1. zinc-blende CdTe in F-43m, No. 216, Bi_{Te} center: hybrid DFT (HSE06) (remark: not checked against measurements) highest stable charge state 1 e, lowest charge state that is stable -1 e
2. I elimination from adsorbed cyclo[CH(SiI2)CHCHCHCH] to adsorbed cyclo[CH(SiI)CHCHCHCH] plus adsorbed I on the Si-terminated Mo5Si3(110) surface: r2SCAN+rVV10//rev-vdW-DF2 (remark: not checked against measurements; a bond is so stretched that an adsorbate may be little more than its pieces) Δ_rE for separately adsorbed species -0.98 eV
3. Au(111) (clean surface), ordered monolayer of the alkyne C6H10 (R-C≡CH → RCC* + ½ H2, R = butyl): rev-vdW-DF2 (remark: this kind of calculation missed its lab check; without the herringbone reconstruction) grafting density σ with minimum energy per molecule (σ = 3.92, 4.58 or 5.49) 3.92 molecules/nm²
4. Ge(001) surface with a 2×1 surface unit cell and H termination, reaction SiHCl3(g) + H* → SiHCl2* + HCl(g) (exchange with a surface group; the two bonds swap partners) at a surface Ge atom, 2.56 nm² cell: ωB97M-V//r2SCAN+rVV10 (remark: not checked against measurements) E_ads before reaction (negative = bound) -0.42 eV, E(separated products) − E(separated reactants) 0.39 eV, energy change from separated reactants to products still adsorbed on the surface 0.15 eV, energy needed to release the adsorbed product into the gas phase 0.24 eV
5. AlAs in F-43m, No. 216, in tension along [211], other stresses relaxed: DFT (r2SCAN) true tensile stress at 15% strain 14.4 GPa, true tensile stress at 17.5% strain 15.4 GPa, true tensile stress at 20% strain 15.7 GPa, true tensile stress at 22.5% strain 15.2 GPa
6. a shorted capacitor of polar (Pca21) ZrO2 (111) between V(111) electrodes, 6 cation planes thick, bcc V strained to fit the film, abrupt single-domain model, polarization counted from cubic fluorite, planes counted from the interface that the polarization points away from: r2SCAN+rVV10 (remark: not checked against measurements; an electrode reconstructed) average Bader charge of the cations in cation plane 1 2.49 e, average Bader charge of the cations in cation plane 2 2.68 e, average Bader charge of the cations in cation plane 3 2.68 e, average Bader charge of the cations in cation plane 4 2.68 e, average Bader charge of the cations in cation plane 5 2.68 e, average Bader charge of the cations in cation plane 6 2.38 e
7. clean InAs(001) with the β2(2×4) reconstruction, reaction Zn(C2H5)2(g) → ZnC2H5* + C2H5* (dissociative adsorption) at the two atoms of one dimer (bare As and bare As), the dimer is a top one, 2.96 nm² cell: rev-vdW-DF2//r2SCAN+rVV10 (remark: not checked against measurements) E_ads before reaction (negative = bound) -0.57 eV, E(product) − E(separated reactants) -1.16 eV
8. the reaction NiCl2* → NiCl* + Cl* on Ni-terminated δ-Ni2Si(100) (axes b < a < c) precovered with 13.4 Si per nm², 1.05 nm² cell: r2SCAN+rVV10//rev-vdW-DF2 (remark: this method puts whole depositions too far uphill; the surface itself rearranges; it may split as it lands) Δ_rE for separately adsorbed species -0.78 eV
9. N3Nb4 in I4/mmm, No. 139, Sc solute, rich limits set by the pure elements or spontaneous vacancies, ignoring other compounds: DFT (r2SCAN) (remark: this method missed its lab check) activation energy for Nb-vacancy-mediated diffusion at equilibrium under Nb-rich conditions, referenced to the most stable site 5.31 eV, activation energy for Nb-vacancy-mediated diffusion at equilibrium under N-rich conditions, referenced to the most stable site 3.68 eV
10. SiO2(101) (α-cristobalite, 4.9 single silanols/nm²), band of the bend of OH bonded to Si (mixed with the Si-O stretch of OH bonded to Si; motion of the slab's own bonds; the lower in wavenumber of 2 such; 4 modes per cell) at the reacting site after the step O-MoOCl3* + H2O → O-MoOCl2(OH)* + HCl (earlier: MoOCl4 binds at O-H and loses Cl as HCl), 1.6 nm² cell: DFT (PBEsol) (remark: not checked against measurements; the product may have lower forms) IR intensity per cell with the field normal to the surface 280 km/mol
11. hexagonal La2O3 in P-3m1, Cu on La's site, charge -1, spin 1/2, about Cs symmetry, nucleus: La with 7 O at 2.35 to 2.77 Å, 3.31 Å from the atom with the most spin, mean of 2 alike: DD-PBE0 on HSE06 geometries net spin within the atom's Voronoi cell -0.001 electrons
12. monoclinic HfO2 in P21/c, Lu on Hf's site next to Ta on Hf's site, charge -1, spin 1/2, about C1 symmetry, nucleus: Hf with 7 O at 2.01 to 2.27 Å, 3.39 Å from the atom with the most spin: hybrid DFT (HSE06) (remark: hardly checked against measurements for such a metal; the isotropic part lacks core polarization) ¹⁷⁷Hf Fermi contact hyperfine interaction 4.77 MHz, ¹⁷⁷Hf dipolar HFC A_dip (A∥ = A_iso + 2A_dip) 0.59 MHz
13. Ti2AlN in P63/mmc, interstitial Re: PBEsol on r2SCAN geometries (remark: not checked against measurements) Re defect formation energy (reference: elemental bulk Re) 2.92 eV
14. the reaction SiH3N(CH3)2* → N(CH3)2* + SiH3* on Si-terminated MnP-type RhSi(011) (axes b < a < c) precovered with 7.6 Cl per nm², 1.58 nm² cell: harmonic transition-state theory on rev-vdW-DF2 (remark: this method missed its lab check on clean surfaces' barriers; the layer rearranges into a higher form than its reference, and a lower one may exist; may be too fast, as any rise to the separated fragments isn't counted) base-10 logarithm of the forward reaction rate constant in s⁻¹ at 200 °C 8.4, base-10 logarithm of the forward reaction rate constant in s⁻¹ at 300 °C 9.2, base-10 logarithm of the forward reaction rate constant in s⁻¹ at 400 °C 9.7
15. adlayer of EtCp on Al-terminated NiAl(100), 1.0 nm² cell: rev-vdW-DF2 φ (coverage 4.0 nm⁻²) 3.68 eV, layer-averaged Bader charge of the adsorbates at a surface density of 4.0 nm⁻² -1.39 e
16. amorphous Ga-Zn oxide (Ga:Zn = 2:1), O atom (neighbours Ga at 1.81 Å (which has 4 O), Zn at 1.84 Å (4 O), Zn at 1.95 Å (4 O)), defect-free, quenched sample 5, 1 eV broadening, energy scale calibrated to ZnO's measured peak: LAK with a full core hole on r2SCAN geometries (remark: such values missed their lab check; a learned potential made the glass) rising-edge energy at 0.25 Mb in the O K-edge absorption spectrum 532.45 eV, center of gravity of the O K-edge absorption from 528 to 548 eV 538.68 eV, O K-edge XAS peak position (1st of 3 peaks) 535.4 eV, energy position of oxygen K-edge XANES peak 2 of 3 541.3 eV, O K-edge XAS peak energy E_peak (3rd of 3) 543.7 eV
17. MgO in Fm-3m, No. 225, N_{O}–Ti_{Mg} center, charge +2, spin 1/2, about C2v symmetry, nucleus: O with 1 Ti at 2.01 Å and 5 Mg at 2.14 to 2.23 Å, 4.01 Å from the atom with the most spin: hybrid DFT (HSE06) isotropic part of the ¹⁷O hyperfine tensor 2.17 MHz, anisotropic part b of the ¹⁷O hyperfine interaction (A∥ = a_iso + 2b) 0.23 MHz, ¹⁷O NQCC -0.55 MHz, nuclear quadrupole coupling asymmetry η 0.10, net spin within the atom's Voronoi cell -0.002 electrons, integrated p spin density inside the atomic PAW sphere -0.002 electrons
18. amorphous In-Ga-Zn oxide (In:Ga:Zn = 3:2:1), O atom (bonded to 3 In and 1 Zn; 3.37 Å from the defect) at interstitial H (charge -1; as a hydroxyl; nearest metals Ga at 2.4 Å, In at 2.8 Å, Zn at 2.9 Å, Zn at 3.0 Å and Ga at 3.6 Å): DFT (r2SCAN) (remark: such values missed their lab check; a learned potential made the glass; it may ionize in a larger cell; metals trap two of the electrons, and in HSE06 such forms are almost never as stable as charge +1; includes a lasting rearrangement of the glass) C_Q (e²qQ/h) of ¹⁷O -2.63 MHz, asymmetry parameter of the nuclear quadrupole interaction 0.53
19. monoclinic ZrO2(-111) hydroxylated to 4.5 bridged OH groups/nm², surface O atom (bonded to H and Zr, and to Hf of the adsorbate; donating an H bond to O; 0.9 Å above the adsorbate-free surface's top heavy atom) beside reacted HfCp2Cl2 (split into C10H10ClHf (on O) and Cl (on Zr)), coverage 0.75 per nm²: r2SCAN ΔSCF on r2SCAN+rVV10 geometries (remark: its lab check passed, but had no case like this; other products may be lower) O 1s binding energy (referenced to the vacuum level of the adsorbate-free surface, calibrated to one measured line) 536.34 eV, ΔE_B(O 1s) relative to the substrate line 1.68 eV, initial-state part of BE(O 1s) − BE(substrate O 1s) 0.93 eV, final-state contribution to the O 1s core-level shift relative to the substrate peak 0.75 eV
20. zinc-blende GeSi in F-43m, No. 216, Sb_{Si}–F_{i} center, an ordered alloy, charge 0, atom: Sb with 1 F at 2.57 Å and 4 Ge at 2.59 to 2.64 Å, part of the defect: HSE06 ΔSCF on r2SCAN geometries (remark: such values missed their lab check, which had only other elements; one k-point can split like atoms by about 0.3 eV) ΔE_B(Sb 3d) relative to Sb_Si (q = +1) -0.37 eV
21. amorphous In-Ga-Zn-O (In:Ga:Zn = 10:1:1), O atom (neighbours Ga at 1.85 Å (which has 4 O), Zn at 1.99 Å (4 O), In at 2.17 Å (6 O), In at 2.43 Å (4 O); 3.06 Å from the defect) at an O vacancy holding two H (charge 0; as two H on metals; the missing O was bonded to 3 In and 1 Ga; nearest metals Ga at 1.8 Å, In at 2.3 Å, In at 2.4 Å, In at 2.5 Å and In at 3.6 Å): LAK ΔSCF on r2SCAN geometries (remark: not checked against measurements; a learned potential made the glass; includes a lasting rearrangement of the glass) O 1s core-level binding energy shift relative to the O average in the defect-free film 0.22 eV
22. Si on Hf's site near the interface of Hf0.5Zr0.5O2/SiO2 on Si(001), 0.9 Å into the amorphous Hf0.5Zr0.5O2 from interface 2, the first interface of SiO2 with Hf0.5Zr0.5O2, at a site bonded to 6 O: hybrid DFT (HSE06) (remark: one site in one model; this method missed its lab check) isotropic Zr-91 hyperfine coupling constant of the atom with the largest spin density, charge state -1 -82.5 MHz
23. loss of one H atom from adsorbed CH3CH(CH3)OH to the Rh(111) surface, leaving CH3CH(CH3)O* and H*, at a CH2CHCH2 precoverage of 3.0 per nm², 1.01 nm² cell: optB88-vdW//rev-vdW-DF2 (remark: the same calculation in rev-vdW-DF2 missed its lab check on clean surfaces' barriers) activation energy (E_a) relative to the adsorbed reactant state 0.78 eV
24. gaseous P(SiMe3)Cl2, name: dichloro(trimethylsilyl)phosphine: G0W0@ωB97X-D3(BJ)//ωB97X-D3(BJ) binding energy of occupied level 13, counted from the highest, with levels of like energy grouped 19.1 eV